How well do first-principles methods describe spinel ZnCo2O4?

Lattice constant a: calculated: DFT-HSE06 8.052 Å; r2SCAN+rVV10 8.039 Å; PBE+U 8.152 Å; PBE0 8.052 Å; rev-vdW-DF2 8.101 Å; AM05 8.045 Å; revTPSS 8.097 Å; r2SCAN+D3 8.04 Å; rVV10 8.198 Å; DFT (LDA) 7.95 Å; LAK 8.158 Å; DFT-PBEsol 8.039 Å; optB88-vdW 8.13 Å; DFT-r2SCAN 8.067 Å | measured: 8.047 Å (spinel)